4H-SiC, complex formed by a S dopant on a C site and a vanadium dopant on a Si site, 4H, charge +1, spin 1, on quasi-cubic C and Si sites, C3v symmetry / r²SCAN on HSE06 geometries / net spin on all the C atoms 0.09 electrons / net spin on all the S atoms 0.04 electrons / net spin on all the Si atoms 0.16 electrons / net spin on all the V atoms 1.71 electrons